DFT results

Task: estimate the HSE06 on r²SCAN+rVV10 geometries result for P21/c monoclinic HfO2 with 12.5% Gd and 6.25% Si cation-site substitution and 3.12% compensating O-site vacancies (cell and ions relaxed to zero stress, single Hf26Gd4Si2O62 SQS cell) (remark: not checked against measurements; 4f levels left out).
Answer: theoretical band gap (counting any defect levels) 5.29 eV